Computed values

formula	space group	functional	remark	energy relative to the composition-weighted average of PtTe2 and PtSe2 in their Pnma forms [meV per atom]
Pt2TeSe3	Pmc21	MS1	doubtful: it includes the strain energy of another functional's geometry	-8.075